Computed values

With HSE12s, we obtain for tetragonal Sn3SiO8 (#115) (external pressure of 2.5 GPa) a calculated energy gap of 3.6 eV.

With HSE06, we obtain for tetragonal ZrNbN (#129) (using the NbMoN cell parameters) a calculated energy gap of 0.0 eV.

Calculations on InAl3SbAs3 (P3m1) (on the lattice of GaAl3SbAs3) with HISS+SOC yield a calculated energy gap of 1.4 eV.

Calculations on Ca4GeSe5 (I4) with MS2 yield a calculated energy gap of 2.4 eV.

With HSE06, we obtain for tetragonal BaO2 (#139) (uniaxially strained by +1.5% along [001]) a calculated energy gap of 3.8 eV.

With HSE06, we obtain for tetragonal AlGaBa (#129) a calculated energy gap of 0.0 eV.

Calculations on orthorhombic TlAl2Ir3Mn3Ta3 (#44) (-2.25% biaxial (001) strain at constant perpendicular cell length) with HISS yield a calculated energy gap of 1.3 eV.

Calculations on ScAl3N4 (Amm2) (-1% biaxial strain in the (010) plane) with GW (G₀W₀@HSE06) yield a calculated energy gap of 4.6 eV.

Calculations on LaY4Ag (P4/mmm) with HSE06 yield a calculated energy gap of 0.0 eV.

Calculations on V5Fe (Cmmm) with HSE06 yield a calculated energy gap of 0.0 eV.

With HLE16, we obtain for cinnabar-type CdTe (+1.2% biaxial strain parallel to (10-10)) a calculated energy gap of 0.9 eV. Measurements on unstrained CdTe (phase not stated) find a band gap of 1.44 eV (300 K, direct; zincblende and wurtzite not distinguished).

Calculations on cubic Pt3NiSc4Sb4 (#215) with r2SCAN50 yield a calculated energy gap of 2.2 eV.

Calculations on KTlO2 (P63/mmc) (on the lattice of KInO2) with r2SCAN yield a calculated energy gap of 1.7 eV.

Calculations on monoclinic Y3LaO6 (#8) with HSE06 yield a calculated energy gap of 5.5 eV.

With HSE06, we obtain for monoclinic GaInMo2O6 (#6) (remark: doubtful) a calculated energy gap of 0.8 eV.

Calculations on tetragonal PbBa4O5 (#79) (+3% biaxial (001) strain at constant perpendicular cell length) with GW (G₀W₀@HSE06) yield a calculated energy gap of 4.0 eV.